Simulation summary

[DFT (r2SCAN)] Pd2AgCu3 (I4/mmm): a-axis lattice constant = 4.246 Å, lattice parameter c = 18.03 Å, density = 10.45 g/cm^3, average nearest-neighbor distance ⟨dNN⟩ = 2.587 Å, shortest Pd–X distance (X any atom) = 2.570 Å
[DFT (r2SCAN)] TiIrCuAl5 (P3m1, no. 156): a-axis lattice constant = 4.200 Å, lattice parameter c = 8.032 Å, density = 5.936 g/cm^3, average nearest-neighbor distance ⟨dNN⟩ = 2.532 Å, shortest Ir–neighbor distance in the first coordination shell = 2.474 Å, distance from Ir to its farthest first-shell neighbor = 2.864 Å
[hybrid DFT (HSE06)] Sc2VAsO8 (I-4, no. 82), ε_[001] = +1%, uniaxial: a-axis lattice constant = 4.819 Å, lattice parameter c = 10.79 Å, density = 4.558 g/cm^3, average nearest-neighbor distance ⟨dNN⟩ = 1.789 Å, shortest Sc–neighbor distance in the first coordination shell = 2.167 Å, distance from Sc to its farthest first-shell neighbor = 2.315 Å
[DFT (r2SCAN)] MgCdSc3Ag (I4/mmm, no. 139): a-axis lattice constant = 4.912 Å, lattice parameter c = 21.38 Å, density = 4.886 g/cm^3, average nearest-neighbor distance ⟨dNN⟩ = 3.005 Å, shortest Sc–neighbor distance in the first coordination shell = 2.964 Å, distance from Sc to its farthest first-shell neighbor = 3.686 Å
[DFT (r2SCAN)] Zr2Ti2CN3 (R3m, no. 160), ε_[0001] = +1.2%, uniaxial: a-axis lattice constant = 3.143 Å, lattice parameter c = 31.14 Å, density = 6.214 g/cm^3, average nearest-neighbor distance ⟨dNN⟩ = 2.202 Å, shortest Zr–neighbor distance in the first coordination shell = 2.260 Å, distance from Zr to its farthest first-shell neighbor = 2.305 Å
[r2SCAN+D3(BJ)] Ta3ReS6Se2 (Imm2), +3% biaxial strain in the (010) plane: a-axis lattice constant = 3.392 Å, unit-cell parameter b = 24.60 Å, lattice parameter c = 5.871 Å, density = 7.317 g/cm^3, average nearest-neighbor distance ⟨dNN⟩ = 2.476 Å, shortest Ta–neighbor distance in the first coordination shell = 2.467 Å
[DFT (r2SCAN)] MgCN2 (P63/mmc): a-axis lattice constant = 3.253 Å, lattice parameter c = 9.423 Å, density = 2.474 g/cm^3, average nearest-neighbor distance ⟨dNN⟩ = 1.467 Å
[DFT (r2SCAN)] CdPb3SSe3 (Amm2), Amm2 order: a-axis lattice constant = 4.278 Å, unit-cell parameter b = 11.89 Å, lattice parameter c = 8.671 Å, density = 7.549 g/cm^3, average nearest-neighbor distance ⟨dNN⟩ = 2.845 Å